DFT results

compound, symmetry, system, functional, remark, result
Sr3Sc2O6, "I4/mmm, tetragonal", -, RS-DDH, -, calculated electronic band gap 4.75 eV
HgPb2ZnSeTe3, "Pmm2, orthorhombic", -, HSE06 hybrid DFT, -, calculated E_g^dir 0.846 eV
MgZn2SSe2, Cmc21, -, DFT (PBEsol), -, harmonic average of the effective mass of holes over crystal directions 0.394 mₑ
Mg2Cd3Se4Te, "Imm2, orthorhombic", -, HSE06 hybrid DFT, -, mean atomic volume 29.2 Å³ per atom
Rb2Li2ZrSe4, "C222, orthorhombic", -, HSE06 hybrid DFT, -, ΔE_f -1.46 eV per atom
YFeC2, "P4/nmm, tetragonal", -, DFT (PBEsol), -, frequency of the lowest Γ-point optical mode (negative values denote imaginary frequencies) 111.6 cm-1
tetragonal strontium hafnate, "I4/mcm, tetragonal", +1.5% uniaxial strain along [110], r2SCAN meta-GGA, -, mean atomic volume 13.7 Å³ per atom
C18H12ClN3O3, "P-1, triclinic", -, GW (G₀W₀@r2SCAN), -, calculated electronic band gap 3.97 eV
TaRhNi4, "F-43m, cubic", -2% biaxial strain in the (111) plane, DFT (PBEsol), -, calculated electronic band gap 0.00 eV
C22H14N2O2S, C2/c, -0.8% biaxial strain in the (100) plane, HSE06+D3(BJ), -, calculated electronic band gap 2.48 eV
Ir4Rh4Zn4MgAl3, "P-42m, tetragonal", -, r2SCAN meta-GGA, -, crystallographic density D_x 11.90 g/cm3; average nearest-neighbor distance 2.580 Å; lattice constant a 5.985 Å; c-axis lattice parameter 6.026 Å; average nearest-neighbor distance at the 14-coordinate Mg site 2.788 Å
In4SnSe4, Pa-3, -, rev-vdW-DF2, doubtful: it includes the strain energy of another functional's geometry, ΔE_f -0.43 eV per atom
CoNiB, "Aem2, orthorhombic", "+1.5% biaxial strain in the (100) plane, other dimensions held", PET-OMat-S (machine-learned potential), -, ΔE vs. the undeformed cell 6.751 meV/atom; mean in-plane stress (negative in compression) 7.979 GPa
Ba3Ag2Sb4, "C2/m, monoclinic", +4.5% shear strain between [001] and [010], r2SCAN meta-GGA, -, ΔE vs. the undeformed cell 2.721 meV/atom; shear stress τ 0.572 GPa
WPd7, "I4/mmm, tetragonal", -, EAM (force field), -, mean atomic volume 15.2 Å³ per atom
BaAgPO4, "P-42c, tetragonal", -, DFT-LDA, -, calculated E_g^dir 2.402 eV